Calculated properties

At the r²SCAN+rVV10 level, Na3Ce3SnS8 (R-3m) shows a Ce-5d N(EF) per eV per Ce atom of 0.094, a Ce-4f N(EF) per eV per Ce atom of 2.99, a Sn-5s N(EF) per eV per Sn atom of 0.22, a Sn-5p N(EF) per eV per Sn atom of 0.009 and a S-3p N(EF) per eV per S atom of 0.028.